crystal; symmetry; case; method; remark; substitution energy E_sub [eV]
stannite Cu₂HgGeS₄; -; substitutional Br on the S site, 1 in every 16 substituted; SG4; doubtful: it includes the strain energy of another functional's geometry; 0.87
orthorhombic magnesium indium oxide; Imma; substitutional Cd on the In site (6-fold site), 1 in every 8 substituted; r2SCAN meta-GGA; -; 3.26
L12 Au₃Cu; -; substitutional Hf on the Au site, 1 in every 24 substituted; PET-MAD-S 1.6 (machine-learned potential); -; -1.18
orthorhombic W₂Ru₅Co; Amm2; substitutional Mo on the W site (site 1 of 2), 1 in every 8 substituted; r2SCAN meta-GGA; -; 0.01
Ag2GeSbS4; Pmn21; N substituting for S (site 2 of 3), 1 in 16; HSE06 hybrid DFT; doubtful: the cells may differ in a second way, such as a distortion that only some of them made, so their differences needn't come from the stated change; 1.11
stannite-type CZTSe; -; substitutional Cl on the Se site, 1 in every 16 substituted; r2SCAN meta-GGA; doubtful; 0.17
rhombohedral MgRhF₆; R3̄; substitutional Bi on the Rh site, 1 in every 4 substituted; HSE06 hybrid DFT; doubtful: it includes the strain energy of another functional's geometry; -1.37
tetragonal SrPdSb; I4₁md; substitutional La on the Sr site, 1 in every 10 substituted; HSE06 hybrid DFT; -; -0.94